zinc-blende AlAs in F-43m, vacancy of As, net spin 0 μB at charge +1 and 1 μB at charge 0 by r²SCAN (remark: one charge is never the lowest (negative U); the carrier changes its orbital on the way; from an extrapolated curve; such barriers missed their lab check, and real ones can be far lower) => classical electron capture barrier at charge +1 from the configuration coordinate diagram 0.02 eV, classical thermal barrier for hole capture from the 1D configuration-coordinate model, starting charge state 0 0.20 eV
a-SiO2 (4.1 OH/nm²), band of the Si-O stretch of OH bonded to Si (mixed with the bend of OH bonded to Si; motion of the slab's own bonds; the higher in wavenumber of 2 such; one mode per cell) at the reacting site before the step O-SiHCl2* + H2O → O-SiHCl(OH)* + HCl (earlier: SiHCl3 binds at O-H and loses Cl as HCl), 1.5 nm² cell by PBEsol (remark: not checked against measurements; one small patch, and a learned potential made the glass; rough, from few k-points) => integrated IR absorption intensity per cell, summed over both in-plane polarisations 39 km/mol
indium phosphide in F-43m, ordered Mg-for-In substitution (1 per 8 In sites), neutral In7MgP8 cell of symmetry F-43m, in shear on (111) along [11-2], other stresses relaxed by r²SCAN => ΔV/V_0 at shear strain γ = 1.4% 0.0 %, ΔV/V_0 at shear strain γ = 3.5% 0.0 %, ΔV/V_0 at shear strain γ = 7% -0.2 %, ΔV/V_0 at shear strain γ = 10.5% -0.4 %, ΔV/V_0 at shear strain γ = 14% -0.7 %, ΔV/V_0 at shear strain γ = 17.5% -1.1 %
hydroxylated (001) surface of anatase TiO2 with 4.7 terminal OH groups per nm², C atom (in C11H18OTi; bonded to 3 H and C; one of 5 alike) of the adsorbed product of the step O-H* + O-Ti(C5Me5)(OMe)2* → (O)2Ti(C5Me5)(OMe)* + MeOH (earlier: Ti(C5Me5)(OMe)3 binds at O-H and loses OMe as MeOH), coverage 0.78 per nm² by PBEsol ΔSCF on r2SCAN+rVV10 geometries (remark: its lab check passed, but had no case like this; the real surface's full reconstruction is left out; the product may have lower forms) => BE(C 1s) relative to E_vac of the surface prior to adsorption (single-line experimental calibration) 290.26 eV
amorphous-phase In2O3, In atom (bonded to 5 O at 2.05 to 2.30 Å), defect-free, quenched sample 5 by r2SCAN with semicore states (remark: such values missed their lab check, which had only other elements; a learned potential made the glass) => C_Q (e²qQ/h) of ¹¹⁵In 272 MHz
hexagonal lanthanum oxide, Fe_La, charge +2, spin 7/2, about Cs symmetry, nucleus: O with 1 Fe at 1.91 Å and 3 La at 2.61 to 2.85 Å, 1.91 Å from the atom with the most spin by HSE06 => ¹⁷O isotropic hyperfine coupling constant -13.0 MHz, electron–nuclear dipolar coupling constant T for ¹⁷O (A∥ = A_iso + 2T) 2.13 MHz, ¹⁷O NQCC 0.33 MHz, quadrupole asymmetry parameter 0.07, local spin population from Voronoi analysis 0.432 electrons, s-projected spin magnetization within the atom's PAW sphere 0.013 electrons
gaseous AlH2(PH3), name: dihydrido(phosphine)aluminium by binary-encounter-Bethe (BEB) theory on G0W0 levels//ωB97X-D3(BJ) (remark: not checked against measurements) => electron kinetic energy at the ionisation cross-section peak (E_peak) 52 eV
alpha-alumina, Ca_Al-Ge_Al pair, charge +2, spin 1, about C1 symmetry, nucleus: O with 3 Al at 1.86 to 1.94 Å, 1 O at 2.13 Å and 1 Ca at 2.15 Å, 5.82 Å from the atom with the most spin by DD-PBE0 on HSE06 geometries => ¹⁷O isotropic hyperfine coupling constant -36.9 MHz, electron–nuclear dipolar coupling constant T for ¹⁷O (A∥ = A_iso + 2T) -37.1 MHz, ¹⁷O NQCC -7.10 MHz, local spin population from Voronoi analysis 0.443 electrons
a single Pt adatom on Pt(111) with a quarter monolayer of S by r2SCAN+rVV10 (remark: the program warned about an electronic state; the added element's arrangement is assumed) => nearest-neighbour distance to S at the preferred adsorption site 2.26 angstrom, Δz from the clean surface's topmost atom, at the most stable binding site 0.47 angstrom, Bader partial charge at the energetically preferred site 0.10 e, magnitude of the adatom's Hirshfeld magnetic moment (spin only) at the lowest-energy site 0.00 μ_B
N replacing O near the interface of an amorphous Al2O3 layer on amorphous InGaZnO4, 2.6 Å into the amorphous Al2O3 from interface 2, at a site bonded to 2 Al by HSE06 (remark: one site in one model; its depth differs with its charge; this method missed its lab check) => Fermi-contact term A_iso for N-14, atom of highest spin density, q = +4 42.1 MHz
O-vacancy defect in a-In-Ga-Sn-O of metal composition In:Ga:Sn = 1:1:1 (atomic), mean over sites by HSE06 (relaxed in HSE06) + transition-state theory with r2SCAN prefactors (remark: a learned potential made the glass; not checked against measurements) => log10 rate constant (s⁻¹) at 100 °C for the lowest-barrier vacancy migration step, q = +2 2.6, log10 rate constant (s⁻¹) at 250 °C for the lowest-barrier vacancy migration step, q = +2 5.6, log10 rate constant (s⁻¹) at 400 °C for the lowest-barrier vacancy migration step, q = +2 7.2
amorphous In-Ga-O with In:Ga = 1:2, O atom (bonded to 1 In and 2 Ga; 2.38 Å from the defect) at interstitial H (charge -1; as H on metal; nearest metals In at 1.8 Å, Ga at 2.3 Å, Ga at 2.5 Å, In at 3.0 Å and In at 3.1 Å) by HSE06 on r2SCAN geometries (remark: such values missed their lab check; a learned potential made the glass; usually not the lowest form at this charge) => NQCC C_Q for ¹⁷O 5.31 MHz
amorphous InGaZnO_x (In/Ga/Zn molar ratio 1/3/2), O atom (bonded to 1 In and 2 Ga; 2.72 Å from the defect) at an O vacancy holding two H (charge 0; as two H on metals; the missing O was bonded to 2 Ga and 2 Zn; nearest metals Zn at 1.9 Å, Ga at 2.0 Å, Ga at 2.1 Å, Zn at 2.4 Å and Zn at 3.4 Å) by r²SCAN (remark: such values missed their lab check; a learned potential made the glass) => NQCC C_Q for ¹⁷O 5.46 MHz, η (EFG) 0.58
silicon carbide in P63mc, vanadium on the silicon sublattice at the Si core of a basal 90° Shockley partial, 4H polytype, Burgers vector 1/3⟨1-100⟩, line along ⟨11-20⟩, glide plane (0001), core structure: glide set, with the single-period reconstruction, one defect per 12.3 Å of line by r²SCAN => V nearest-neighbour distance at the dislocation core (q = 0) 1.90 angstrom, Löwdin atomic charge of V at the dislocation core (defect charge state 0) 1.01 e, Hirshfeld-projected atomic moment of vanadium at the dislocation core for defect charge 0 1.02 μ_B, separation between the most favourable binding site and the centre of the dislocation core in charge state 0 1.1 angstrom, excess Voronoi cell volume in the defect-free core at its preferred segregation site (charge state 0) 10.5 %
Si on Hf's site near the interface of monoclinic HfO2(001) on amorphous SiO2, 1.3 Å into the monoclinic HfO2 from interface 1, at a site bonded to 7 O by r²SCAN (remark: one site in one model; involves a charge at which the stack's own anions bond to each other; the same calculation in HSE06 missed its lab check) => defect level (+2/0) measured from the valence band edge of monoclinic HfO2 0.37 eV
F dopant at the O site of amorphous Ga-Zn-O with cation ratio Ga:Zn = 2:1, mean over sites by HSE06 + transition-state theory with r2SCAN prefactors (remark: a learned potential made the glass; not checked against measurements; a lower hop is often missed; one hop doesn't show how mobile it is) => log10 k_hop for F relocating by its lowest-barrier hop, k in s⁻¹, q = +1, 100 °C -8.1, log10 k_hop for F relocating by its lowest-barrier hop, k in s⁻¹, q = +1, 250 °C -2.0, log10 k_hop for F relocating by its lowest-barrier hop, k in s⁻¹, q = +1, 400 °C 1.3
gas-phase reaction MoH2Cp2 + Si(OCH3)(OSiH3)3 → MoH2(CH3O)Cp + Si(OSiH3)3(cyclo[CHCHCHCHCH]), second reactant: a molecular model of a methoxy group; surface modeled: silica by ωB97M-V//ωB97X-D3(BJ) (remark: not checked against measurements; the saddle lies below the separated products) => enthalpy barrier at 298 K with respect to the free reactants on the singlet potential energy surface 201.2 kJ/mol
greenockite (cadmium sulfide), Pd_i, with the pure elements as reservoirs by r2SCAN+rVV10 with HSE06 band edges (remark: a lower state may be missing; not checked against measurements) => formation energy with the Fermi level at midgap 1.26 eV, stable charge state q at midgap E_F 0.00 e
amorphous Si3N4 with 4.3 NH2 and 4.3 NH per nm², band of the antisymmetric C-H stretch of CH3 bonded to Si (6 modes per cell) at the reacting site after the step N-H* + SiMe3(NMe2) → N-SiMe3* + HNMe2, 1.2 nm² cell by PBEsol (remark: one small patch, and a learned potential made the glass; the product may have lower forms) => mean length of the bonds involved in the stretch 1.104 angstrom
antipolar orthorhombic (Pbca) Hf0.5Zr0.5O2 with Be on 3.12% of the cation sites and compensating vacancies on 1.56% of the O sites, clamped to the polar phase's (111) plane at +2% biaxial strain, in its own lowest orientation, one quasi-random Zr16Hf15BeO63 cell by r2SCAN+rVV10 => ECN of Be 3.0, mean bond distance of Be to its bonded neighbours 1.583 angstrom, ECN of Hf 6.7, mean bond distance of Hf to its bonded neighbours 2.143 angstrom, ECN of Zr 6.7, mean bond distance of Zr to its bonded neighbours 2.161 angstrom
germanium vacancy close to the interface between SiO2 and Si0.5Ge0.5(001) strained to the Si lattice constant, 9.1 Å into the Si0.5Ge0.5 from interface 2, at a site bonded to 2 Ge + 2 Si by r²SCAN (remark: one site in one model; not converged with the cell's size; the same calculation in HSE06 missed its lab check) => effective U for charge state 0 0.38 eV
C on N's site with added H near the interface of Al2O3 on GaN(0001), 6.1 Å into the GaN from interface 2, the N face, (000-1), of GaN against Al2O3 by HSE06 (remark: one site in one model; shallow levels aren't counted) => sole stable charge state within the GaN band gap 0.00 e
diffusion of the pair of substitutional Ta and a vacancy on Si sites in bulk C11b WSi2 by RPBE (remark: not checked against measurements) => E_mig 1.32 eV
vacuum-separated Hf0.5Zr0.5O2 (001) slab containing 6 cation planes and constructed from the tetragonal structure (space group P42/nmc), indexed on a 3.6 × 3.6 × 5.2 Å cell, Hf and Zr in alternate planes, in-plane lattice relaxed, with areas as cut, bare by r2SCAN+rVV10 (remark: not checked against measurements; the film left that phase as it relaxed, and what it became depends on the search; the k-mesh can miss a band edge) => depth of the conduction band minimum below the vacuum level, averaged over both faces 3.51 eV